Computed values

| compound | space group | method | result |
|---|---|---|---|
| KScO2 | R-3m, #166 | r2SCAN | one-dimensional r.m.s. amplitude of vibration of potassium atoms at 0 K 0.053 Å; one-dimensional r.m.s. amplitude of vibration of scandium atoms at 0 K 0.040 Å; one-dimensional r.m.s. amplitude of vibration of oxygen atoms at 0 K 0.055 Å |
| BaMn2(PO4)2 | R-3, #148 | r2SCAN+U | rms displacement of Ba along c at 298 K 0.100 Å; square root of the mean-square displacement (MSD) of Ba along an axis normal to c at 298 K 0.098 Å; rms displacement of Mn along c at 298 K 0.103 Å; square root of the mean-square displacement (MSD) of Mn along an axis normal to c at 298 K 0.077 Å; rms displacement of P along c at 298 K 0.081 Å; square root of the mean-square displacement (MSD) of P along an axis normal to c at 298 K 0.066 Å |